formula & symmetry & method & remark & highest Γ-point phonon frequency [cm⁻¹] \\
\hline
Al1 Ge1 Ta4 & I422 & PET-OMAD-S (machine-learned potential) & without LO-TO splitting & 416 \\